| Compound | System | Theory | Remark | Result |
|---|---|---|---|---|
| aqueous-phase scission of the Si-O linkage by OH⁻ in the Si(OSiH3)2(CH3)-OSiH3 cluster representing an organosilicate low-κ dielectric | with 3 extra explicit water molecules and 1 M etchant, via an associative route | PBE0-D3(BJ)/SMD//B3LYP-D4 | this method missed its lab check; the change with temperature is unreliable | log10 of the reaction rate per bond in 1/s from the Eyring equation at 80 °C with 1 M etchant 1.5 |
| aqueous Si(OH)3-OB(OH)2 + H2O reaction (Si-O cleavage, borosilicate glass cluster model) | in neat water with 3 additional explicit waters, associative route | r2SCAN-D4/SMD//B3LYP-D4 | this method missed its lab check; the change with temperature is unreliable | log10(k_Eyring/s⁻¹) per bond at 80 °C in pure water 1.7; log10(k_Eyring/s⁻¹) per bond at 160 °C in pure water 1.9 |
| Si-N bond-breaking reaction in wet etching of silicon nitride by aqueous H3PO4 plus H3O⁺ (cluster model Si(NH2)2(OH)-NHSiH3) | associative mechanism, 3 additional explicit waters, preformed etchant complex at 1 mol/L | ωB97M-V/C-PCM//B3LYP-D4 | this method missed its lab check; the change with temperature is unreliable; probably overstates the barrier, as another protonated group would leave first; ωB97M-V's Si-N barriers are far below those from measured etch rates | common logarithm of the transition-state theory (TST) rate per bond per second with 1 molar pre-associated etchant at 80 °C 3.2; common logarithm of the transition-state theory (TST) rate per bond per second with 1 molar pre-associated etchant at 160 °C 4.8 |
| etch reaction in which HF in water breaks the Zn-O bond of Zn(OH)(H2O)2-OGa(OH)2(H2O) (a cluster mimicking IGZO, ITO or another oxide of In, Ga, Zn or Sn) | 3 extra explicit H2O, [etchant] = 1 M, incoming ligand coordinates to the metal first | PBE0-D3(BJ)/SMD//B3LYP-D4 | this method missed its lab check; the change with temperature is unreliable; the metal has fewer neighbors than in many solids, so may react far more easily than its film; the metal may hold too few waters; ωB97M-V's barriers on metals are below measured ones; forms with a further bridge, which can be much lower, were left out | log10 of the reaction rate per bond in 1/s from the Eyring equation at 80 °C with 1 M etchant 8.7 |
| breaking of the Si-Ge bond in a cluster model of SiGe, Si(GeH3)(OH)2-GeH3, on reaction with HCl in the aqueous phase | adduct-free direct pathway, 1 M etchant as a preformed complex, 3 added explicit waters | PBE0-D3(BJ)/SMD//B3LYP-D4 | this method missed its lab check; the change with temperature is unreliable; ωB97M-V's barriers for Ge and SiGe are far above those from measured etch rates | common logarithm of the transition-state theory (TST) rate per bond per second with 1 molar pre-associated etchant at 80 °C -2.7 |
| Si–N bond-breaking reaction between OH⁻ and a cluster mimicking silicon nitride (Si(NH2)2(OH)-NHSiH3) under aqueous conditions | no further explicit waters, etchant at 1 mol/L, associative path | PBE0-D3(BJ)/SMD//B3LYP-D4 | this method missed its lab check; the change with temperature is unreliable; with so few waters the separated reactants lie too high, so the etchant seems too reactive; ωB97M-V's Si-N barriers are far below those from measured etch rates | log10 of the reaction rate per bond in 1/s from the Eyring equation at 80 °C with 1 M etchant 1.8 |
| aqueous-phase hydrolysis of the Si-O linkage by water in the Si(OH)3-OSiH3 cluster representing SiO2 | in neat water with 3 additional explicit waters, associative route | LC-ωPBE-D3(BJ)/SMD//B3LYP-D4 | this method missed its lab check; the change with temperature is unreliable | log10(k_Eyring/s⁻¹) per bond at 80 °C in pure water -1.3; log10(k_Eyring/s⁻¹) per bond at 160 °C in pure water -0.5 |
| reaction of F⁻ with the Ge(GeH3)F2–H cluster model of Ge that breaks the Ge–H bond in water | with 3 extra explicit water molecules and 1 M etchant, via an associative route | PBE0-D3(BJ)/SMD//B3LYP-D4 | this method missed its lab check; the change with temperature is unreliable; ωB97M-V's barriers for Ge and SiGe are far above those from measured etch rates | log10 of the reaction rate per bond in 1/s from the Eyring equation at 80 °C with 1 M etchant -8.9 |
| aq. HO2⁻ oxidation of Si(OH)3-SiH3 (Si-Si bond, Si cluster model) | 1 further explicit water, etchant at 1 mol/L, multistep oxidation | ωB97M-V/C-PCM//B3LYP-D4 | this method missed its lab check; the change with temperature is unreliable; with so few waters the separated reactants lie too high, so the etchant seems too reactive | log10 of the reaction rate per bond in 1/s from the Eyring equation at 80 °C with 1 M etchant 9.0 |
| the aqueous cleavage of the Hf-O bond of HfF3-OSi(OH)3 (a cluster model of a silicate of Hf) by F⁻ | 3 further explicit waters, etchant at 1 mol/L, a path on which the metal first binds the new group | r2SCAN-D4/SMD//B3LYP-D4 | this method missed its lab check; the change with temperature is unreliable; rough, as its top isn't a saddle; the metal has fewer neighbors than in many solids, so may react far more easily than its film; the metal may hold too few waters; ωB97M-V's barriers on metals are below measured ones; forms with a further bridge, which can be much lower, were left out | log10 of the reaction rate per bond in 1/s from the Eyring equation at 80 °C with 1 M etchant 5.0 |
| the aqueous cleavage of the Si-Cl bond of SiCl(OH)2-Cl by water (helped by HF) | 3 further explicit waters, etchant at 1 mol/L, associative path | PBE0-D3(BJ)/SMD//B3LYP-D4 | this method missed its lab check; the change with temperature is unreliable | log10 of the reaction rate per bond in 1/s from the Eyring equation at 80 °C with 1 M etchant 3.8 |
| Ge–Ge scission by HF in aqueous media (germanium modeled as the GeF3–GeH3 cluster) | with 3 extra explicit water molecules and 1 M etchant, via an associative route | ωB97M-V/C-PCM//B3LYP-D4 | this method missed its lab check; the change with temperature is unreliable; ωB97M-V's barriers for Ge and SiGe are far above those from measured etch rates | log10 of the reaction rate per bond in 1/s from the Eyring equation at 80 °C with 1 M etchant -15.9 |
| aqueous cleavage of the Si-H bond of SiH(SiH3)2-H (a cluster model of silicon) by F⁻ with NH4⁺ | associative mechanism, 3 additional explicit waters, preformed etchant complex at 1 mol/L | PBE0-D3(BJ)/SMD//B3LYP-D4 | this method missed its lab check; the change with temperature is unreliable | common logarithm of the transition-state theory (TST) rate per bond per second with 1 molar pre-associated etchant at 80 °C -2.7 |
| breaking of the Ga-N bond in a cluster model of GaN, Ga(OH)2(H2O)-NHGa(OH)2(H2O), on reaction with HF2⁻ in the aqueous phase | 3 extra explicit H2O, [etchant] = 1 M, incoming ligand coordinates to the metal first | ωB97M-V/C-PCM//B3LYP-D4 | this method missed its lab check; the change with temperature is unreliable; the metal has fewer neighbors than in many solids, so may react far more easily than its film; the metal may hold too few waters; ωB97M-V's barriers on metals are below measured ones; forms with a further bridge, which can be much lower, were left out | log10 of the reaction rate per bond in 1/s from the Eyring equation at 80 °C with 1 M etchant 4.2 |
| the aqueous cleavage of the Sc-O bond of Sc(OH)F(H2O)-OSc(OH)2(H2O) (a cluster model of Sc2O3) by H3PO4 | 3 further explicit waters, etchant at 1 mol/L, a path on which the metal first binds the new group | ωB97M-V/C-PCM//B3LYP-D4 | this method missed its lab check; the change with temperature is unreliable; rough, as its top isn't a saddle; the metal has fewer neighbors than in many solids, so may react far more easily than its film; the metal may hold too few waters; ωB97M-V's barriers on metals are below measured ones; forms with a further bridge, which can be much lower, were left out | log10 of the reaction rate per bond in 1/s from the Eyring equation at 80 °C with 1 M etchant 5.9; log10 of the reaction rate per bond in 1/s from the Eyring equation at 160 °C with 1 M etchant 7.3 |
| Si(OH)3-H + H2O2 reaction (Si–H oxidation, aqueous) | reactants plus 3 explicit H2O, etchant conc. 1 M, multistep oxidative route | LC-ωPBE-D3(BJ)/SMD//B3LYP-D4 | this method missed its lab check; the change with temperature is unreliable | log10 of the reaction rate per bond in 1/s from the Eyring equation at 80 °C with 1 M etchant -10.4 |
| aqueous-phase oxidation of SiH2(GeH3)-GeH3 (a model cluster for SiGe) with H2O2 at the Si-Ge bond | reactants plus 3 explicit H2O, etchant conc. 1 M, multistep oxidative route | ωB97M-V/C-PCM//B3LYP-D4 | this method missed its lab check; the change with temperature is unreliable; ωB97M-V's barriers for Ge and SiGe are far above those from measured etch rates | log10 of the reaction rate per bond in 1/s from the Eyring equation at 80 °C with 1 M etchant -9.0 |
| aqueous cleavage of the Si-H bond of SiH(SiH3)2-H (a cluster model of silicon) by HF with HCl | adduct-free direct pathway, 1 M etchant as a preformed complex, 3 added explicit waters | PBE0-D3(BJ)/SMD//B3LYP-D4 | this method missed its lab check; the change with temperature is unreliable | common logarithm of the transition-state theory (TST) rate per bond per second with 1 molar pre-associated etchant at 80 °C -2.3 |
| [B(OH)2F-OSiH3]⁻ + OH⁻ reaction (B–O bond cleavage, aqueous, cluster model of borosilicate glass) | 3 extra explicit H2O, [etchant] = 1 M, dissociative mechanism | DLPNO-CCSD(T)/CBS//B3LYP-D4 plus ωB97M-V/SMD solvation | this method missed its lab check; the change with temperature is unreliable; continuum solvation is poor at so high a charge | log10 of the reaction rate per bond in 1/s from the Eyring equation at 80 °C with 1 M etchant -1.2 |
| the aqueous oxidation of the Ge-Ge bond of GeH(GeH3)2-GeH3 (a cluster model of germanium) by HO2⁻ | 3 further explicit waters, etchant at 1 mol/L, one-step oxidation | r2SCAN-D4/SMD//B3LYP-D4 | this method missed its lab check; the change with temperature is unreliable; ωB97M-V's barriers for Ge and SiGe are far above those from measured etch rates | log10 of the reaction rate per bond in 1/s from the Eyring equation at 80 °C with 1 M etchant -0.5 |
| breaking of the Ge-O bond in a cluster model of GeO2, GeCl2(OH)-OGeH3, on reaction with HF in the aqueous phase | with 3 extra explicit water molecules and 1 M etchant, via an associative route | ωB97M-V/C-PCM//B3LYP-D4 | this method missed its lab check; the change with temperature is unreliable; the vibrations don't confirm a saddle | log10 of the reaction rate per bond in 1/s from the Eyring equation at 80 °C with 1 M etchant 6.0 |
| the aqueous cleavage of the Si-O bond of Si(CH2Cl)(OH)2-OSiH3 (a cluster model of a low-k film or a silane's monolayer) by HF2⁻ | 3 further explicit waters, etchant at 1 mol/L, associative path | LC-ωPBE-D3(BJ)/SMD//B3LYP-D4 | this method missed its lab check; the change with temperature is unreliable | log10 of the reaction rate per bond in 1/s from the Eyring equation at 80 °C with 1 M etchant 2.1 |
| solution-phase Si-Si bond oxidation of Si(OH)3-SiH3 (Si cluster model, oxidizer: Br2, solvent: water) | extra explicit H2O: 3, etchant: 1 mol/L, mechanism: one-step oxidation | LC-ωPBE-D3(BJ)/SMD//B3LYP-D4 | this method missed its lab check; the change with temperature is unreliable | log10 of the reaction rate per bond in 1/s from the Eyring equation at 80 °C with 1 M etchant -2.8 |
| silicon nitride wet-etch step in which water, aided by NH3, cleaves the Si-N bond of the model cluster SiF3-NHSiH3 in aqueous solution | with 3 extra explicit water molecules and 1 M etchant, via an associative route | r2SCAN-D4/SMD//B3LYP-D4 | this method missed its lab check; the change with temperature is unreliable; ωB97M-V's Si-N barriers are far below those from measured etch rates | log10 of the reaction rate per bond in 1/s from the Eyring equation at 80 °C with 1 M etchant 7.8 |